Calculated properties

compound & space group & system & theory & E_f (unrelaxed) [eV] & change in net magnetic moment [Bohr magnetons] \\
\hline
Cu₂Cr₃HfS₈ & Pmna & neutral Cu vacancy, Cu-rich & r2SCAN & 1.60 & -0.9 \\